Simulation summary

According to r²SCAN, Ti2MoGeSi5 in C2 has an electronic DOS in a window of about ±0.2 eV centered on the Fermi energy of 0.278 states/eV per atom.